Simulation summary

| Crystal | System | Functional | Remark | Energy of reaction of ½F2 with the oxygen vacancy of charge 0 to give a filled site of charge +1 (Fermi level at the bottom of the conduction band, negative if energetically favourable) [eV] | Energy of reaction of ½F2 with the oxygen vacancy of charge +2 to give a filled site of charge +1 (Fermi level at the bottom of the conduction band, negative if energetically favourable) [eV] |
|---|---|---|---|---|---|
| F_O in a-InGaZnO4 (cooling rate 3 K/ps) | O site with bonds of 1.90 Å to Ga, 1.92 and 2.01 Å to Zn and 2.30 Å to In before substitution | DD-PBE0 | a learned potential made the glass; not checked against measurements; one site in one model | -3.81 | -4.39 |